Simulation summary

Crystal  Space group  System  Functional  Plasma energy from the DMFT conductivity integrated up to 0.5 eV [eV]
CoGa<sub>2</sub>  P4/mmm, #123  double counting: fixed, kelvin: 600, wavelength: 555  r2SCAN+DMFT at 600 K with a fixed double counting, paramagnetic, from the conductivity under 0.5 eV  5.27